First-principles data

Compound  Case  Theory  Remark  Result
BaF2(111) slab  reaction Ba* + 2 F* + HNMe2(g) → Ba vacancy + BaF(NMe2)(g) + HF(g) at a top Ba atom (originally bonded to 7 F), 1.48 nm² slab cell  r2SCAN+rVV10  this method missed its lab check on which materials etch  overall reaction energy, normalised to the number of atoms removed 7.69 eV
HCl* → Cl* + H* on Cl-precovered Mo(110) (8.0 Cl atoms/nm²)  slab cell with a surface area of 1.12 nm²  harmonic transition-state theory on RPBE//rev-vdW-DF2  an adsorbed state may be short-lived; the layer rearranges into a higher form than its reference, and a lower one may exist; the saddle is mainly another motion than the bond's breaking  lg(k_fwd/s⁻¹) at 200 °C 3.2; lg(k_fwd/s⁻¹) at 300 °C 4.6; lg(k_fwd/s⁻¹) at 400 °C 5.7
amorphous indium gallium oxide with an atomic In:Ga ratio of 1:5  O atom (bonded to 1 In and 2 Ga; 3.12 Å from the defect) at interstitial H (charge +1; as a hydroxyl; nearest metals Ga at 2.3 Å, Ga at 2.5 Å, In at 2.5 Å, Ga at 2.6 Å and Ga at 3.0 Å)  r2SCAN  such values missed their lab check; a learned potential made the glass  nuclear quadrupole coupling constant C_Q of ¹⁷O -5.08 MHz; electric-field-gradient (EFG) asymmetry η 0.67
adsorbed CH3NH2 on Si-terminated Mo5Si3(110)  -  rev-vdW-DF2  -  change in zero-point energy upon adsorption 0.08 eV; Bader net charge Q_ads 0.06 e; ΔΦ (after minus before adsorption) at one adsorbate per 1.01 nm² -0.80 eV; highest adsorbate normal-mode frequency (harmonic approximation) 3358 cm^-1